Simulation summary

Zr2Ti2Si3GeTe4 (space group Cc); HSE06 (remark: doubtful: it includes the strain energy of another functional's geometry); formation energy: -0.77 eV per atom
orthorhombic PbHgSeTe (space group Pmm2); WC (remark: doubtful: it includes the strain energy of another functional's geometry); formation energy: -0.14 eV per atom
LuVPO (space group Pmma); HSE06; formation energy: -2.05 eV per atom
tetragonal Ba2ZrGeO6 (space group P4/mmm); SevenNet-0 (machine-learned potential); formation energy: -2.72 eV per atom
tetragonal Fe3Co3Pt2Ni2 (space group P4mm); MACE-MPA-0 (machine-learned potential); formation energy: -0.06 eV per atom
SbPSe (space group P4/nmm); r²SCAN (remark: doubtful: it includes the strain energy of another functional's geometry); formation energy: 0.22 eV per atom
monoclinic MgHg2S3 (space group Cc); HSE06; formation energy: -0.66 eV per atom
rhombohedral LaNi12B6 (space group R-3m); r²SCAN; formation energy: -0.40 eV per atom